First-principles data

We ran scalar-relativistic LDA on the Be–Sr pair (neutral atoms, isolated) (lowest electronic state found, head-on collision, vs. center-of-mass energy) (remark: not checked against measurements) and found that its distance of closest approach (at 1000 eV) is 0.3432 Å and its distance of closest approach (at 3000 eV) is 0.2008 Å.

When an O atom (neighbours Ga at 1.78 Å (which has 4 O), Zn at 2.02 Å (4 O), In at 2.18 Å (5 O); 2.22 Å from the defect) at an O vacancy (charge +2; the missing O was bonded to 2 In and 1 Ga; nearest metals In at 2.5 Å, In at 2.6 Å, Ga at 2.6 Å, Ga at 3.2 Å and Zn at 3.2 Å) in amorphous InGaZnO4 generated with a cooling rate of 3 K/ps is calculated with LAK on r²SCAN geometries (remark: such values missed their lab check; a learned potential made the glass), the quadrupole coupling C_Q of ¹⁷O is 4.03 MHz and the field-gradient asymmetry η is 0.64.